A Ga atom (bonded to 5 O at 1.86 to 2.11 Å) in InGaZnO₄ in the amorphous phase (defect-free quenched configuration #6) was studied in HSE06 on r2SCAN geometries (remark: such values missed their lab check; a learned potential made the glass), where its ⁷¹Ga NMR quadrupolar coupling parameter C_Q equals 22.5 MHz.